crystal & symmetry & case & theory & hole deformation potential [eV] \\
\hline
BaLaThCu₃Sb₄ & No. 9 & temperature: 300, bands: hse06, carriers: holes, doping: 19 & strained cells' levels (r2SCAN, without spin-orbit coupling) & 1.2 \\
Cu₄Pt₃O₈ & No. 166 & temperature: 600, bands: hse06, carriers: holes, doping: 19 & strained cells' levels (r2SCAN, without spin-orbit coupling) & 2.5 \\
CaBiTe₄ & No. 164 & temperature: 600, bands: hse06, carriers: holes, doping: 19 & strained cells' levels (r2SCAN, without spin-orbit coupling) & 3.1 \\
ordered Hg₀.₅Zn₀.₅Te & No. 115 & - & strained cells' levels (r2SCAN, without spin-orbit coupling) & 2.7 \\